DFT results

Crystal, Space group, Case, Functional, Work function φ [eV]
Tb3MnB7(010) surface, Cmcm, terminated by 2 B over Tb, r²SCAN, 3.13
Mn2FeB2(201) surface, P4/mbm, terminated by B over Mn, r²SCAN, 4.64
Ca2RhZn3, R-3m, "(01-12) surface, ending in half a plane of Zn over Ca", r²SCAN, 2.97
BaSrMg2, Fm-3m, "(110) surface, ending in BaSrMg2 over BaSrMg2", r²SCAN, 2.62